r2SCAN+rVV10 run on layered hexagonal (held flat) GaN with Sr on 4.17% of the cation sites and Zr on 4.17% of the cation sites, stress-free, one quasi-random Ga44Sr2Zr2N48 cell (remark: not checked against measurements) finished: lattice constant a = 3.360 Å, unit-cell parameter c = 4.724 Å
DFT (PBEsol) run on zb-Al0.67Sc0.33N:Zn,Ti with Zn on 2.08% and Ti on 2.08% of cation sites, fully relaxed Al30Sc16TiZnN48 supercell, one special quasi-random structure (remark: not checked against measurements) finished: lattice constant a = 4.540 Å
r2SCAN+rVV10 run on cation–anion codoped Pca2₁ HfO2 (Al on 3.12% of cation sites, H on 1.56% of anion sites), fully relaxed Hf31AlO63H supercell, one special quasi-random structure (remark: not checked against measurements) finished: lattice constant a = 5.229 Å, b lattice parameter = 5.004 Å, unit-cell parameter c = 5.026 Å
DFT (r2SCAN) run on layered hexagonal AlN alloyed with Mg and W (12.5% and 4.17% of the cation sublattice, respectively), flat layers imposed, fully relaxed Al40Mg6W2N48 supercell, one special quasi-random structure (remark: not checked against measurements) finished: lattice constant a = 3.335 Å, unit-cell parameter c = 4.198 Å
DFT (PBEsol) run on Ga-doped polar orthorhombic Hf0.25Zr0.75O2 (Pca2₁) with Ga on 6.25% of cation sites and charge-compensating vacancies on 1.56% of O sites, fully relaxed Zr23Hf7Ga2O63 supercell, one special quasi-random structure (remark: not checked against measurements) finished: lattice constant a = 5.241 Å, b lattice parameter = 5.033 Å, unit-cell parameter c = 5.061 Å
DFT (LDA) run on a (111) superlattice of rock-salt MgO and ZnO, 2 and 1 cation planes in turn, stress-free, space group P-3m1, pseudocubic axes a ≤ b ≤ c (remark: not checked against measurements) finished: a = 4.180 Å, b-axis lattice constant = 4.180 Å, c-axis length = 4.180 Å, unit-cell volume per formula unit (V/Z) = 18.26 Å3, largest cell-angle deviation Δθ_max from 90° = 0.2 deg
hybrid DFT (HSE06) run on polar orthorhombic (Pca21) HfO2 with Si on 6.25% of the cation sites and Ti on 6.25% of the cation sites, stress-free, one quasi-random Hf28Si2Ti2O64 cell (remark: not checked against measurements; the polar phase is strongly distorted) finished: lattice constant a = 5.366 Å, b lattice parameter = 4.960 Å, unit-cell parameter c = 5.055 Å
DFT (PBEsol) run on AlN in the zinc blende structure with titanium occupying 2.08% of the cation sites and carbon 2.08% of the anion sites, fully relaxed Al47TiCN47 supercell, one special quasi-random structure (remark: not checked against measurements) finished: lattice constant a = 4.385 Å